Simulation summary

With transition-state theory on RPBE//r2SCAN+rVV10, we obtain for the reaction CH3* + H* → CH4(g) (recombinative desorption) at two neighbouring atoms of a step's edge (Si-CH3 and Si-H) on Si(001)-(2×1):H surface with SB steps of the nonrebonded type, bare only at the reaction site (4.73 nm² surface cell) (remark: r2SCAN+rVV10 missed its lab check on barriers; a spin crossing wasn't calculated; a state with two lone dangling bonds may have a lower, spin-polarized form) a log10(k/s⁻¹) at 400 °C of -7.9, a log10(k/s⁻¹) at 600 °C of -3.1, a log10(k/s⁻¹) at 800 °C of 0.0 and a log10(k/s⁻¹) at 1000 °C of 2.0. Calculations on the reaction PH3(g) → PH2* + H* (dissociative adsorption; PH2 goes to the Si atom and H to the Ge atom) at the two atoms of one dimer (bare Si and bare Ge) on clean Si(001)-(2×1) surface (2.36 nm² surface cell) with transition-state theory on RPBE//r2SCAN+rVV10 (remark: r2SCAN+rVV10 missed its lab check on barriers) yield a log10(k/s⁻¹) from the adsorbed state at 800 °C of 8.9 and a log10(k/s⁻¹) from the adsorbed state at 1000 °C of 9.5. With transition-state theory on ωB97M-V//r2SCAN+rVV10, we obtain for the reaction O-Si(nPr)(OMe)2* + H2O + H2O → O-Si(nPr)(OH)(OMe)* + MeOH + H2O (co-reactant's ligand exchange; following O-H* + Si(nPr)(OMe)3 → O-Si(nPr)(OMe)2* + MeOH; the grafted Si is bonded to one O of the surface) on hydroxylated α-cristobalite SiO2(101) with 4.9 single silanols per nm² (1.63 nm² surface cell) (remark: r2SCAN+rVV10 missed its lab check on barriers) a log10(k/s⁻¹) from the adsorbed state at 100 °C of -6.0, a log10(k/s⁻¹) from the adsorbed state at 200 °C of -2.3, a log10(k/s⁻¹) from the adsorbed state at 300 °C of 0.1 and a log10(k/s⁻¹) from the adsorbed state at 400 °C of 1.8.